DFT results

crystal	symmetry	case	theory	remark	result
Sc<sub>2</sub>CoIn (110) surface	P4/mmm, #123	6.7 Å thick film	PBEsol	-	electron work function 3.89 eV
Sr<sub>2</sub>NiSi<sub>3</sub>	Pmm2, #25	-	PBEsol+SOC	-	electronic density of states near the Fermi level (within about 0.4 eV) 0.431 states/eV per atom
MnAl<sub>5</sub>	P-62m, #189	-	HSE12s	-	theoretical energy gap 0.00 eV
MnCuGa (11-20) surface	P-6m2, #187	8.1 Å thick film	r2SCAN	-	electronic density of states near the Fermi level (within about 0.2 eV) 0.533 states/eV per atom; degree of spin polarisation around E<sub>F</sub> -46.21 %; largest atomic spin magnetic moment 3.813 μ_B
SrAg<sub>6</sub>In<sub>4</sub>	P3, #143	Ge<sub>In</sub> (11-fold site), substituted fraction x = 1/12	r2SCAN+SOC	doubtful: it includes the strain energy of another functional's geometry	substitution energy 0.50 eV
Li<sub>2</sub>SiS<sub>3</sub>	Imm2, #44	-	DD-RSH-CAM	-	median of the energy distribution of optical transitions 8.810 eV
RuS	P4/nmm, #129	two-dimensional structure, 2-layer	rVV10	-	cleaving energy 0.53 J/m2
Pt<sub>2</sub>Pd<sub>3</sub>	I4/mmm, #139	V<sub>Pt</sub><sup>0</sup>, in the palladium-rich limit, using a cell of 25 atoms	PBEsol	-	E<sub>f</sub> 1.34 eV
Ca<sub>4</sub>CdCu<sub>3</sub>O<sub>8</sub>	I4/mmm, #139	-	AM05	-	electronic density of states near the Fermi level (within about 0.4 eV) 0.146 states/eV per atom
Ba<sub>7</sub>Al<sub>4</sub>Ge<sub>9</sub>	Fmm2, #42	V<sub>Ba</sub><sup>0</sup> (13-fold site), 40-atom host supercell, chemical potentials taken from the elemental phases	optB88-vdW	doubtful: it includes the strain energy of another functional's geometry	E<sub>f</sub> 2.56 eV
Ge<sub>5</sub>Si	P2<sub>1</sub>, #4	-	r2SCAN	-	average volume per atom 20.4 Å³/atom
Mg5In	C2/m	Zn substituting for Mg (site 3 of 3), 1 in 45	LDA	doubtful	electronic density of states near the Fermi level (within about 0.4 eV) 0.397 states/eV per atom
WPtAl	I-4m2	Ge substituting for Al (next to 6 Pt and 6 W), 1 in 8	r2SCAN	-	unit cell dimension c 22.36 angstrom; ⟨d⟩ from the doped site to its 12 NNs 2.830 angstrom; relative change in volume per atom 0.692 %
MoCu (110) surface	P4/mmm, #123	9.1 Å thick film	LDA	-	γ<sub>surf</sub> 2.91 J/m2
Sr<sub>2</sub>CaPd<sub>4</sub>In<sub>3</sub>	C222, #21	Ba<sub>Sr</sub>, substituted fraction x = 1/6	r2SCAN	-	electronic density of states near the Fermi level (within about 0.4 eV) 0.528 states/eV per atom
Ba2FeTaO6	Fm-3m	-	PBEsol	not the ground state	largest atomic spin magnetic moment 3.924 μ_B
SrMgIrO<sub>6</sub> (11-20) surface	P312, #149	10.4 Å thick film	HSE06	-	ionisation energy 6.46 eV
UNi<sub>2</sub>In (110) surface	Fm-3m, #225	6.8 Å thick film	LDA	-	electron work function 3.43 eV
Ca<sub>3</sub>YNi<sub>8</sub>	Cm, #8	V<sub>Ca</sub><sup>0</sup> (next to 3 Ca, 12 Ni and 1 Y), 36 atoms/cell	r2SCAN+rVV10	doubtful: the average over energy may be far from the value at the Fermi level itself, and can even change the other way	electronic density of states near the Fermi level (within about 0.4 eV) 0.814 states/eV per atom
Ti<sub>2</sub>Pd<sub>2</sub>Sn (10-11) surface	R-3m, #166	3.7 Å thick film	MS0	-	electronic density of states near the Fermi level (within about 0.2 eV) 0.818 states/eV per atom; degree of spin polarisation around E<sub>F</sub> 39.32 %; largest atomic spin magnetic moment 0.804 μ_B
ordered Zr<sub>0.5</sub>Ti<sub>0.5</sub>Te<sub>2</sub>	P2/m, #10	Bi<sub>Te</sub> (next to 1 Ti and 2 Zr), substituted fraction x = 1/16	r2SCAN+D3(BJ)	-	lattice parameter a 6.618 angstrom; cell parameter along the b axis 3.874 angstrom; unit cell dimension c 6.717 angstrom; ⟨d⟩ from the doped site to its 3 NNs 2.960 angstrom; relative change in volume per atom -0.667 %
BaEu<sub>3</sub>H<sub>4</sub>Cl<sub>4</sub>	I4mm, #107	-	LDA+U	-	largest atomic spin magnetic moment 6.750 μ_B
Fr<sub>2</sub>AsCl<sub>5</sub>	I4mm, #107	V<sub>Cl</sub><sup>0</sup> (site 2 of 2), 32-atom host supercell, chemical potentials taken from the elemental phases	HSE06	doubtful: it includes the strain energy of another functional's geometry	E<sub>f</sub> 2.37 eV
InGaTe	P3m1	-	MACE-MPA-0 (machine-learned potential)	-	incompressibility 26 GPa